With r2SCAN+rVV10, we obtain for AlMe3 adsorbed on fluorinated bixbyite In2O3(111), with 3.4 bridging F per nm² (adsorbed as the whole molecule, 0.56 per square nanometre) (remark: at best metastable, as a reacted form is lower in r2SCAN+rVV10) a shortest interfacial C-In bond, adsorbate C to substrate In of 2.37 Å, a shortest interfacial Al-O bond, adsorbate Al to substrate O of 1.84 Å and a maximum change in Al–C bond length upon adsorption of 0.229 Å.